Co3Ni2CuTe2 in P3m1, no. 156 / r2SCAN meta-GGA / E_form: -0.01 eV atom⁻¹
TiNbO4 in P21/c, no. 14 / r2SCAN meta-GGA / E_form: -3.05 eV atom⁻¹
RbV4O10 in P21/m, no. 11 / r2SCAN meta-GGA / E_form: -2.54 eV atom⁻¹
SrCo2O4 in P21/m, no. 11 / r2SCAN+U / E_form: -1.78 eV atom⁻¹
BaO in P63/mmc, no. 194 / r2SCAN+rVV10 / E_form: -2.76 eV atom⁻¹ [experimental value: BaO (Fm-3m): formation enthalpy = -548 kJ/mol (298.15 K)]
KTi13Ta3C11O8 in P3m1, no. 156 / r2SCAN meta-GGA / E_form: -1.70 eV atom⁻¹
MgSc5Nb6O24 in P-1 / r2SCAN meta-GGA / E_form: -3.23 eV atom⁻¹
K2MgGe in P21/m, no. 11, no spin / r2SCAN meta-GGA / E_form: -0.15 eV atom⁻¹
NaGdZn6Ni12O32 in Cm / r2SCAN+U / E_form: -1.12 eV atom⁻¹
ZrPdSi in Pnma, no. 62 / r2SCAN meta-GGA / E_form: -1.04 eV atom⁻¹
NaPd4Si4 in I4/m, no. 87 / r2SCAN meta-GGA / E_form: -0.35 eV atom⁻¹
Li3Ti5Ir3Pt2Sn5 in I-4m2, no. 119 / r2SCAN+rVV10 / E_form: -0.81 eV atom⁻¹